Simulation summary

formula; case; functional; closest carbon–gallium distance, charge state -1 [Å]; displacement of C from the lattice site in charge state -1 [Å]
zincblende AsGa; carbon-on-arsenic substitution (C_{As}); DD-RSH-CAM; 2.06; 0.01